First-principles data

| Crystal | Space group | Case | Method | Ionization potential [eV] |
|---|---|---|---|---|
| Sr₂HfSe₄(201) | Pbam | - | r2SCAN+rVV10 | 4.76 |
| NiPtS₂(112) | I4₁22 | without spin polarization | r²SCAN | 5.43 |
| LiSrBi(210) | Pnma | - | r2SCAN+rVV10 | 3.95 |
| Cu₂InGaO₄(101̄0) | P3̄m1 | - | r2SCAN+rVV10 | 5.02 |